Task: estimate the MACE-MPA-0 (machine-learned potential) result for TaSi2C3 (space group P3m1) (-1% uniaxial strain along [0001]) (remark: without LO-TO splitting).
Answer: maximum zone-center phonon frequency (no LO-TO splitting) 733 cm^-1

Task: estimate the B3LYP result for Li2ZnSiS2Te2 (space group C2) (remark: without LO-TO splitting).
Answer: maximum zone-center phonon frequency (no LO-TO splitting) 484 cm^-1